Simulation summary

Compound & Space group & Case & Theory & Remark & Result & experimental value \\
\hline
GaAlN$_{2}$ & #129 & neutral Al-site vacancy (V$_{\mathrm{Al}}$), simulation box of 32 atoms & DFT-r2SCAN & - & net spin moment of the cell 2.978 μB; largest spin moment on one atom 0.485 μB & - \\
Mg$_{2}$CdZnS$_{4}$ & #8 & (010) slab, 8.0 Å thick film & DFT (LDA) & doubtful: it includes the strain energy of another functional's geometry & surface energy 0.65 J/m² & - \\
YbZnSn & #186 & (10$\bar{1}$0) slab, 11.9 Å thick film & MACE-MPA-0 (machine-learned potential) & - & surface energy 1.09 J/m² & - \\
Ti$_{2}$FeCoSb$_{2}$ & #122 & (110) slab, 8.3 Å thick film & GAM & - & theoretical band gap 0.00 eV & - \\
ScRuPtSn & #119 & (100) slab, 6.4 Å thick film & r2SCAN+SOC & - & surface energy 1.71 J/m² & - \\
Mg$_{2}$ZrTiNi$_{4}$Bi$_{4}$ & #82 & - & DFT-PBEsol & - & energy of mixing from MgZrNi2Bi2 and MgTiNi2Bi2 in the I-42d structure 3.176 meV/atom & - \\
AuCu$_{2}$ & #141 & (001) slab, 11.5 Å thick film & DFT-PBEsol & - & work function 4.95 eV & - \\
Zr$_{3}$Pd$_{2}$Zn$_{7}$ & #12 & Zr-site Y (Y$_{\mathrm{Zr}}$) (15-fold site), 1 of 9 replaced & vdW-DF2 & doubtful: it includes the strain energy of another functional's geometry & substitution energy -0.35 eV & - \\
V4In2CN & P-3m1 & - & DFT-PBEsol & - & density of states within about 0.4 eV of the Fermi level 0.761 states/eV per atom & - \\
Eu$_{2}$CN$_{2}$Cl$_{2}$ & #12 & (010) slab, 10.3 Å thick film & HSE12 & - & net moment 2.00 μB per atom & - \\
Pt$_{12}$GaPbAl$_{2}$ & #139 & - & MACE-MPA-0 (machine-learned potential) & - & transverse speed of sound in a polycrystal 1.807 km/s; elastic Debye temperature 241.9 K & - \\
TaW3Mo4 & Pmmm & - & DFT-HSE06 & - & density of states within about 0.4 eV of the Fermi level 0.366 states/eV per atom & - \\
BaIrPdO6 & P312 & - & DFT-HSE06 & - & largest spin moment on one atom 1.328 μB & - \\
4H-tin disulfide & #186 & S-site I (I$_{\mathrm{S}}$) (site 2 of 2), 1 of 16 replaced & PBEsol+D3(BJ) & doubtful: it includes the strain energy of another functional's geometry & substitution energy 0.31 eV & - \\
Hg$_{2}$Zn$_{5}$Te$_{7}$ & #160 & neutral Te-site vacancy (V$_{\mathrm{Te}}$) (site 1 of 7), simulation box of 42 atoms & DFT (LDA) & doubtful: the cell, or its vacuum, may be too small for this result & theoretical gap between filled and empty levels 0.000 eV & - \\
lead sulfide (PbS) & #11 & (010) slab, 8.0 Å thick film & DFT-PBEsol & - & electron affinity 3.59 eV & PbS (Fm-3m): electron affinity 4.6 eV (300 K) \\